HSE06 gives freestanding 1T-HfS2 monolayer with one In adatom (remark: such sites, shapes and spins missed their lab check) a perpendicular height of the In atom above the sheet's outermost atomic plane for q = +1 of 2.17 Å and a Bader net charge on indium in charge state +1 of 0.80 e.